RbNbI5Cl (P1) by PBEsol -> theoretical density 4.660 g/cm3, ⟨dNN⟩ 2.755 Å, unit cell dimension a 6.778 Å, b-axis length 6.912 Å, length of lattice vector c 6.947 Å, average Cl nearest-neighbor distance 2.342 Å
MgInSiN3 (Cc) by PBEsol -> theoretical density 4.797 g/cm3, ⟨dNN⟩ 1.859 Å, unit cell dimension a 9.884 Å, b-axis length 5.713 Å, length of lattice vector c 5.131 Å, angle β between the conventional lattice vectors a and c 90.18 degrees
Cu3AgGa4O8 (R-3m) by HSE06 -> theoretical density 6.508 g/cm3, ⟨dNN⟩ 1.914 Å, unit cell dimension a 5.969 Å, length of lattice vector c 17.50 Å, Cu–neighbour distance averaged over the 2 closest atoms 1.877 Å
Hf2Ta4Si3Ge (Amm2) by r2SCAN -> theoretical density 12.51 g/cm3, ⟨dNN⟩ 2.573 Å, unit cell dimension a 3.494 Å, b-axis length 9.683 Å, length of lattice vector c 9.711 Å, Si–neighbour distance averaged over the 9 closest atoms 2.648 Å